Simulation summary

crystal, space group, case, method, remark, result
Si(001)-(2×1) surface terminated with hydrogen except at the reaction site, -, "band of the antisymmetric deformation of CH3 bonded to Si (2 modes per cell) at the reacting site after the step SiH3CH3(g) → SiH3* + CH3* (at the two atoms of one dimer (bare Si and bare Si)), A_cell = 2.4 nm²", r²SCAN+rVV10, not checked against measurements; the product may have lower forms, IR band intensity per simulation cell (electric field along the surface normal) 0.5 km/mol
Ru, P63/mmc, "C-H pair (interstitial C and interstitial H), 96-site supercell, 2.74 Å apart, sharing 2 host neighbours, C beside 6 Ru, H beside 6 Ru", RPBE on rescaled r²SCAN geometries, not checked against measurements, binding energy (positive for attraction) -0.051 eV
aqueous reaction with reactants NH2OH and Si(GeH3)4 and products Si(GeH3)3(ONH2) and GeH4, -, "1 M undissociated species in pure water, implicit solvent only", PBE0-D3(BJ)/SMD//B3LYP-D4, checked against only a few measurements, free energy of reaction ΔG_r (T = 25 °C) -14.3 kJ/mol
monoclinic HfO2, "P21/c, monoclinic", "defect pair of a Mg dopant on a Hf site and a Ti dopant on a Hf site (MgHf–TiHf), charge -1, spin 1/2, about C1 symmetry, nucleus: Ti with 7 O at 1.78 to 2.40 Å, part of the defect, 4.2 Å from the atom with the most spin", r²SCAN on HSE06 geometries, transition-metal guests' couplings missed their lab check; this charge is never the stable one; in a test radical the isotropic part was over 25% off the all-electron value, ⁴⁷Ti Fermi contact term a_iso -0.01 MHz; ⁴⁷Ti anisotropic hyperfine coupling b (A∥ = a + 2b) -0.04 MHz
(101)-oriented α-cristobalite SiO2 with 4.9 × 10¹⁴ surface OCH3 groups/cm², -, "surface O atom (bonded to C and Si, and to Al of the adsorbate; 0.9 Å below the adsorbate-free surface's top heavy atom) beside reacted AlMe3 (split into C2H6Al (on O) and C2H6 (with CH3 from the slab, with no bond to the surface)), areal coverage of 0.61 per square nanometer", r²SCAN+rVV10, other products may be lower, d_O-C 1.46 Å; d_O-Si 1.67 Å; oxygen–aluminum bond distance to the adsorbate 2.04 Å
the gas-phase protolysis GeH3I + HI → GeH2I2 + H2, -, -, ωB97X-D3(BJ), -, "ΔS_r(T = 298 K, P = 1 bar) -22.3 J/(mol K); change in zero-point energy on reaction -5.1 kJ/mol"
amorphous InGaZnO_x (In/Ga/Zn molar ratio 1/3/6), -, "O atom (bonded to 1 Ga and 2 Zn at 1.80 to 1.95 Å), no defects, quench #6", r2SCAN, such values missed their lab check; a learned potential made the glass, oxygen-17 quadrupolar coupling C_Q -2.94 MHz; EFG tensor asymmetry 0.51
gaseous NiCl2(SMe2), -, name: dichloro(dimethyl sulfide)nickel, CCSD(T)//ωB97X-D3(BJ), not checked against measurements; a ground state's spin is unsure, adiabatic IE 9.16 eV
hexagonal BN, -, "defect pair of a Be dopant on a B site and a Be dopant on a B site (BeB–BeB), at the measured lattice, charge 0, spin 1, about C1 symmetry, nucleus: B with 3 N at 1.40 to 1.47 Å, 3.13 Å from the atom with the most spin", r²SCAN on HSE06 geometries, in a test radical the isotropic part was over 25% off the all-electron value, isotropic ¹¹B hyperfine coupling constant -12.0 MHz; ¹¹B anisotropic hyperfine constant b (A∥ = a + 2b) -1.54 MHz
amorphous In-Ga oxide (In:Ga = 1:5), -, "O atom (bonded to 3 Ga; 3.41 Å from the defect) at interstitial H (charge +1; as a hydroxyl; nearest metals Ga at 2.2 Å, Ga at 2.5 Å, In at 2.6 Å, Ga at 2.8 Å and Ga at 3.0 Å)", r2SCAN, such values missed their lab check; a learned potential made the glass, oxygen-17 quadrupolar coupling C_Q 4.68 MHz; EFG tensor asymmetry 0.57
H interstitial in amorphous In-Ga-Zn-O (In:Ga:Zn = 1:1:2), -, "q = +1, O–H group with O–Zn = 2.09 Å, O–In = 2.16, 2.32 Å, H···O = 1.73 Å to the next O", r2SCAN, a learned potential made the glass; this method's wavenumbers just missed their lab check, O-H stretching mode frequency (harmonic) 3112 cm^-1; length of the O–H bond 0.995 Å; net atomic charge of H from Bader analysis 0.61 e
Al(111) clean surface, -, "reaction WF6 → WF5* + F* (dissociative adsorption), lateral cell area of 1.10 nm²", r²SCAN+rVV10, the saddle covers only a later part of the step, "ZPE shift of the forward reaction barrier, from the adsorbed state 0.03 eV; ZPE correction to the apparent activation barrier, measured from the separated reactants -0.02 eV"
MoSi2, "I4/mmm, tetragonal", "P interstitial (P_{i}), most stable position, P coordination: 4 Si + 4 Mo, P source: P2(g)", r2SCAN, not checked against measurements, heat of solution without zero-point correction 4.75 eV; heat of solution with zero-point correction 4.80 eV
gaseous Zr(NEtMe), -, name: (ethylmethylamido)zirconium, binary-encounter-Bethe (BEB) theory on G0W0 levels//ωB97X-D3(BJ), not checked against measurements; a ground state's spin is unsure, 50 eV total electron ionisation (EI) cross-section 18.7 Å²; 70 eV total electron ionisation (EI) cross-section 18.8 Å²; 100 eV total electron ionisation (EI) cross-section 17.7 Å²; 200 eV total electron ionisation (EI) cross-section 13.5 Å²; 500 eV total electron ionisation (EI) cross-section 7.71 Å²; 1000 eV total electron ionisation (EI) cross-section 4.63 Å²
c-In2O3, -, "defect pair of a N dopant on an O site and the H interstitial (N_{O}–H_{i}), overall spin moment 1 μB when the defect charge is +1, 0 μB when it is 0, metastable arrangement when it is +1", DD-r²SCAN, one charge is never the lowest (negative U); such values missed their lab check, emission linewidth at 0 K for electron capture by the +1 charge state 0.51 eV
gaseous TiH(iPr)2, -, name: hydridodiisopropyltitanium, ωB97M-V//ωB97X-D3(BJ), not checked against measurements, adiabatic IE 5.70 eV
"OH-covered β-Ga2O3(010) (terminal hydroxyl density 5.8 nm⁻², bridging hydroxyl density 5.8 nm⁻²)", -, "surface Ga atom (bonded to 4 O, and to 2 O of the adsorbate; 1.9 Å below the adsorbate-free surface's top heavy atom) beside the adsorbed product of the step OH* + AcOH → OAc* + H2O, areal coverage of 0.73 per square nanometer", r²SCAN ΔSCF on r²SCAN+rVV10 geometries, "its lab check passed, but had no case like this; its calibration, in a metal, may not carry over; the product may have lower forms", "E_B(Ga 2p3/2) (adsorbate-free surface E_vac = 0, calibrated to one experimental line) 1122.55 eV"
3C-SiC, "F-43m, cubic", "Al dopant on a Si site (AlSi), total magnetization (μB): 1 for q = 0, 0 for q = -1", HISS, "from an extrapolated curve; such barriers missed their lab check, and real ones can be far lower", "Marcus-theory energy barrier to electron capture, initial charge 0 1.90 eV; classical barrier for hole capture at charge state -1 (configuration-coordinate diagram) 0.00 eV; hole capture barrier from Marcus theory (initial charge state -1) 0.01 eV"
W_Ga defect near the interface between amorphous Al2O3 and the amorphous InGa3Zn2O8 beneath it, -, "0.6 Å from interface 1 in a-InGa3Zn2O8, coordinated by 4 O", HSE06, one site in one model; one charge is only metastable; the glass itself may hold the carrier; includes a wider rearrangement of the stack; not converged with the cell's size; includes rebonding, "E − E_V of amorphous InGa3Zn2O8 for the vertical +1 → +2 transition 0.60 eV; reorganization energy in the final charge state, q = +1 → +2 2.59 eV; ΔQ = (Σ m_i ΔR_i²)^½ between charge states +2 and +1 19.9 amu^½ Å"
amorphous InGaZnO_x (In/Ga/Zn molar ratio 4/2/3), -, "O atom (neighbours Ga at 1.91 Å (which has 5 O), Ga at 2.13 Å (5 O), Ga at 2.23 Å (5 O), In at 2.25 Å (5 O)), defect-free quenched configuration #6, spectral broadening 1 eV, measured ZnO peak used as the energy calibration standard", r²SCAN with half a core hole, such values missed their lab check; a learned potential made the glass, "E_onset (O K-edge, σ = 0.25 Mb) 532.14 eV; centre of gravity of the oxygen K-edge X-ray absorption spectrum over 528–548 eV 538.64 eV; E_peak (O K-edge XAS, peak 1 of 3) 534.9 eV; hν at the 2nd of 3 O K-edge absorption maxima 537.4 eV; O K-edge absorption peak energy (3rd of 3 peaks) 540.9 eV"
the reaction BH3* + Cl* → BH2* + HCl* on Mo(321) precovered with 7.2 Cl per nm², -, 1.11 nm² cell, harmonic transition-state theory on r²SCAN+rVV10//rev-vdW-DF2, "the same calculation in rev-vdW-DF2 missed its lab check on clean surfaces' barriers; the layer rearranges into a higher form than its reference, and a lower one may exist", "log10 k_fwd (s⁻¹ per site, unit coverages) at 200 °C -10.5; log10 k_fwd (s⁻¹ per site, unit coverages) at 300 °C -6.2; log10 k_fwd (s⁻¹ per site, unit coverages) at 400 °C -3.1; log10 of the reverse rate coefficient in s⁻¹ per surface site at 300 °C, for unit coverages of the reacting species 6.5"
"H_i defect in amorphous In-Ti oxide, cation ratio In:Ti = 5:1", -, -, DD-PBE0, a learned potential made the glass; leaves out levels buried in the valence band, "scatter (standard deviation) over sites of the occupied Kohn-Sham level of H, q = -1 0.17 eV"
"interstitial W impurity in hydrogenated silicon carbonitride dielectric (amorphous SiCN:H, [H] = 21 at.%)", -, "total cell charge +1, mean over cells of the lowest-energy site", r2SCAN, this method missed its lab check; the glass is a bond-switching model; the guest binds to a flaw of the glass in some cells, nearest-neighbour distance from W 1.71 Å
Mn atom migration along the coincidence-matched Cu(111)/TiN(111) heterointerface with Ti-terminated TiN, -, "periodic interface cell with 4:3 surface cells, 30° between the lattices, TiN strain -2.4% × -2.4%", RPBE, the same calculation in r2SCAN missed its lab check; an idealized interface, "minimum activation energy over directions, referenced to bulk diffusion -0.31 eV; lowest grain-boundary diffusion activation energy relative to bulk, including the segregation energy -0.35 eV"
interstitial S in the subsurface of Si-terminated Mo3Si(110), -, "areal sulfur concentration 1.5 nm⁻², lowest-energy configuration with the atom 2.15–4.3 Å below the surface", rev-vdW-DF2, "metastable, as a structure with a displaced host atom lies over 1 eV lower", maximum host-atom displacement Δr_max 1.12 Å; host-lattice strain energy 4.04 eV
α-Al2O3, "R-3c, rhombohedral", "defect pair of a Ge dopant on an Al site and a Zn dopant on an Al site (GeAl–ZnAl), charge +1, spin 1/2, about C1 symmetry, nucleus: Ge with 6 O at 1.81 to 1.96 Å, part of the defect, 3.22 Å from the atom with the most spin", HSE06, -, nuclear quadrupole coupling constant C_Q of ⁷³Ge 14.3 MHz; asymmetry parameter of the electric-field-gradient (EFG) tensor 0.80; integrated spin magnetization in the atom's Voronoi volume 0.000 electrons
Ti5Si3, P63/mcm, "Cd on Ti's site, the lowest of the inequivalent sites", RPBE on r²SCAN geometries, not checked against measurements, heat of solution of cadmium (references: bulk Cd and bulk Ti) 1.92 eV
monoclinic ZrO2, -, "defect pair of a F dopant on an O site and a Ga dopant on a Zr site (FO–GaZr), -2 charge state, on the oxygen site with 3 zirconium neighbors between 2.05 and 2.16 Å", r2SCAN, such values missed their lab check, "oxygen 1s initial-state core-level shift (CLS) in binding energy with respect to the pristine crystal, for the one atom with the lower value among 2 inequivalent types 3.5 Å from the center of the defect -0.49 eV; initial-state chemical shift of the oxygen 1s binding energy, referenced to the perfect lattice, for the atom with the higher value of 2 distinct kinds lying 3.5 Å from the centre of the defect -0.31 eV; oxygen 1s initial-state core-level shift (CLS) in binding energy with respect to the pristine crystal, for the one atom with the lower value among 2 inequivalent types 3.6 Å from the center of the defect -0.34 eV; mean O 1s BE shift vs. defect-free bulk in the initial-state approximation (2 atoms 3.6 Å from the defect centre, higher-valued of 2 groups at this distance) -0.21 eV"
subsurface N interstitial in Si-terminated C49-TiSi2(021), -, "axes a < c < b, the most weakly bound atom of an adsorbed layer of 4.9 N atoms/nm² (4 per cell), with the others left on the surface, most stable site up to 2.37 Å deep", BEEF-vdW on rescaled rev-vdW-DF2 geometries, the same calculation in rev-vdW-DF2 missed its lab check on pure metals; the real surface would probably be partly covered by its own adatoms, ΔE relative to on-surface N 0.79 eV
the gas-phase ligand exchange Pt(CH3)2(cod) + SiH2Cl2 → PtH(CH3)(cod) + SiHCl2CH3, -, "cod: 1,5-cyclooctadiene", transition-state theory with Eckart tunneling on ωB97M-V//ωB97X-D3(BJ), "not checked against measurements; part of the path wasn't followed, so the barrier may be higher", log₁₀[k_∞(100 °C)/(cm³ molec⁻¹ s⁻¹)] -22.9; log₁₀[k_∞(200 °C)/(cm³ molec⁻¹ s⁻¹)] -21.5; log₁₀[k_∞(300 °C)/(cm³ molec⁻¹ s⁻¹)] -20.5; log₁₀[k_∞(400 °C)/(cm³ molec⁻¹ s⁻¹)] -19.8
"fluorinated m-HfO2(-111), F areal density 18.3 × 10¹⁴ cm⁻²", -, "reaction Hf(HCOO)* + 3 F* → Hf vacancy + HfF3(HCOO)(g) at a top Hf atom (originally bonded to 6 F; already out on the surface, 6.3 Å from its lattice site), with surface reconstruction, 1.31 nm² surface cell", r²SCAN+rVV10, "not checked against measurements; includes a rearrangement of the surface; the surface has many rebuilt forms, and lower ones may exist; the surface is metastable, as it has a lower form", energy cost of releasing the etch product from the surface into the gas phase 3.23 eV
RuTi, "Pm-3m, cubic", La dopant on a Ru site (LaRu), r2SCAN, -, partial charge on lanthanum from Bader analysis 0.06 e; magnetic moment on the La atom 0 μB; defect relaxation volume 13.0 Å^3; d_min(La-Ti) 2.48 Å; d_min(La-Ru) 2.98 Å